Relaxed structures from a DFT study of the reaction Cu(dmap)2* → Cu(dmap)* + dmap* on Al-terminated θ-CuAl2(001) precovered with 2.7 CH3CH(CH2)CH3 per nm²

They can include metastable forms and reference structures, such as a clean host or a free molecule. Learned potentials proposed many of the starting structures, and made any amorphous part.

A slab (Al80C20Cu30H45), relaxed in rev-vdW-DF2 with the first 60 atoms held:
175
Lattice="13.5152 0 0 0 13.5152 0 0 0 25" pbc="T T F"
Al 2.275 0.068 6
Al 5.474 0.428 6
Al 13.447 2.275 6
Al 3.131 2.635 6
Al 7.681 2.771 6
Al 10.88 3.131 6
Al 5.338 4.978 6
Al 8.537 5.338 6
Al 13.087 5.474 6
Al 2.771 5.834 6
Al 10.744 7.681 6
Al 0.428 8.041 6
Al 4.978 8.177 6
Al 8.177 8.537 6
Al 2.635 10.384 6
Al 5.834 10.744 6
Al 10.384 10.88 6
Al 0.068 11.24 6
Al 8.041 13.087 6
Al 11.24 13.447 6
Cu 0 0 7.218
Cu 9.461 1.352 7.218
Cu 5.406 2.703 7.218
Cu 1.352 4.055 7.218
Cu 10.812 5.406 7.218
Cu 6.758 6.758 7.218
Cu 2.703 8.109 7.218
Cu 12.164 9.461 7.218
Cu 8.109 10.812 7.218
Cu 4.055 12.164 7.218
Al 3.987 0.924 8.435
Al 7.186 1.284 8.435
Al 11.736 1.419 8.435
Al 1.419 1.779 8.435
Al 9.393 3.627 8.435
Al 12.591 3.987 8.435
Al 3.627 4.122 8.435
Al 6.826 4.482 8.435
Al 1.284 6.33 8.435
Al 4.482 6.69 8.435
Al 9.033 6.826 8.435
Al 12.232 7.186 8.435
Al 6.69 9.033 8.435
Al 9.889 9.393 8.435
Al 0.924 9.529 8.435
Al 4.122 9.889 8.435
Al 12.096 11.736 8.435
Al 1.779 12.096 8.435
Al 6.33 12.232 8.435
Al 9.529 12.591 8.435
Cu 0 0 9.653
Cu 9.461 1.352 9.653
Cu 5.406 2.703 9.653
Cu 1.352 4.055 9.653
Cu 10.812 5.406 9.653
Cu 6.758 6.758 9.653
Cu 2.703 8.109 9.653
Cu 12.164 9.461 9.653
Cu 8.109 10.812 9.653
Cu 4.055 12.164 9.653
Al 13.367 2.307 10.723
Al 3.103 2.558 10.742
Al 2.846 5.82 10.739
Al 5.498 0.426 10.802
Al 10.835 3.159 10.827
Al 5.412 4.964 10.847
Al 10.724 7.682 10.792
Al 0.422 8.045 10.795
Al 5 8.216 10.775
Al 8.188 8.523 10.816
Al 5.819 10.757 10.829
Al 10.396 10.912 10.796
Al 8.036 13.108 10.808
Al 11.249 13.461 10.838
Al 7.71 2.813 10.858
Al 8.552 5.301 10.894
Al 13.061 5.476 10.858
Al 2.592 10.405 10.873
Al 0.103 11.226 10.871
Al 2.243 13.505 10.864
Cu 9.477 1.386 12.133
Cu 5.457 2.759 12.149
Cu 1.29 4.081 12.089
Cu 2.682 8.154 12.095
Cu 12.189 9.485 12.112
Cu 8.096 10.813 12.114
Cu 10.835 5.364 12.174
Cu 6.787 6.699 12.157
Cu 3.989 12.166 12.185
Cu 0.029 13.474 12.162
Al 3.966 1.03 12.995
Al 11.899 1.625 12.975
Al 1.418 1.865 13.004
Al 3.545 4.192 12.985
Al 1.253 6.341 13.004
Al 4.42 6.73 13.008
Al 7.191 1.224 13.078
Al 9.091 6.931 13.075
Al 12.213 7.192 13.061
Al 6.699 9.004 13.106
Al 9.905 9.419 13.1
Al 4.228 9.851 13.06
Al 11.973 11.771 13.057
Al 6.322 12.273 13.099
Al 9.505 12.601 13.102
Al 0.764 9.04 13.404
Al 9.933 3.436 13.469
Al 12.767 4.188 13.591
Al 6.168 4.696 13.588
Al 1.964 12.777 13.655
H 10.144 1.006 15.329
C 0.904 9.599 15.311
H 1.688 2.965 15.448
C 9.506 3.755 15.397
H 8.803 4.606 15.423
H 2.835 7.56 15.387
H 1.704 10.354 15.4
H 5.224 2.248 15.454
H 13.469 10.132 15.511
H 12.849 12.902 15.489
C 12.891 4.57 15.581
C 6.133 4.867 15.595
H 12.274 5.475 15.745
H 6.117 5.965 15.739
C 2.212 12.841 15.67
H 2.658 0.336 15.762
H 10.44 4.163 15.817
H 4.023 4.446 15.812
H 1.359 5.435 15.808
H 8.046 2.242 15.909
H 3.042 12.143 15.897
H 7.074 4.522 16.044
H 13.468 0.934 16.087
H 12.335 3.739 16.054
H 0.452 7.661 16.155
C 9.993 1.441 16.331
C 9.014 2.615 16.302
C 0.7 4.715 16.338
C 1.428 3.378 16.44
C 4.964 4.225 16.358
C 2.565 7.997 16.364
C 1.125 8.511 16.379
C 13.318 13.393 16.36
C 5.115 2.705 16.452
H 3.269 8.824 16.562
H 10.977 1.769 16.704
C 1.114 12.707 16.739
H 4.247 2.237 16.943
H 0.887 11.639 16.866
H 9.634 0.637 16.994
H 6.01 2.442 17.038
H 0.785 2.644 16.951
H 2.358 3.465 17.017
H 2.723 7.226 17.133
H 12.594 13.356 17.189
C 8.792 3.115 17.737
H 4.685 5.923 17.709
H 13.407 6.192 17.743
H 8.108 3.975 17.776
C 4.835 4.834 17.761
C 0.45 5.245 17.757
C 0.774 9.026 17.781
H 13.254 9.4 17.823
H 1.862 0.779 18.046
H 1.444 9.852 18.07
C 1.632 13.217 18.092
H 9.754 3.438 18.171
H 3.99 4.398 18.319
H 13.365 4.515 18.326
H 5.75 4.649 18.346
H 1.393 5.405 18.305
H 8.381 2.321 18.381
H 2.556 12.693 18.383
H 0.882 8.232 18.535
H 0.887 13.063 18.889
